the reaction CH2OH* → CH2* + OH* on Ru(10-11); r²SCAN+rVV10//rev-vdW-DF2 (remark: the same calculation in rev-vdW-DF2 missed its lab check); intrinsic activation energy of the surface step, from the adsorbed reactant: 0.48 eV